DFT results

Q: What does DFT (r2SCAN) give for Y2InGe2 in P4/mbm?
A: The reflectance at 250 nm is 56 % and the transmittance of daylight through a film 10 nm thick is 23 %.

Task: estimate the DFT (PBEsol) result for Bi2 Te1 in No. 164 (wavelength: 250, thickness: 10).
Answer: reflectance at 250 nm 42 %, plasmonic quality −ε1/ε2 at 250 nm 0.69, lightness L* 92, redness a* 0.00, yellowness b* 0.00 and chroma C* 0.00